r2SCAN+rVV10 run on one N atom on free-standing graphene with a six-atom hole (one ring) whose 6 rim atoms are replaced by N (remark: not checked against measurements; roughly relaxed, and needn't be a minimum or a saddle) finished: energy relative to the free atom (held at the neck of the widest channel) = 0.09 eV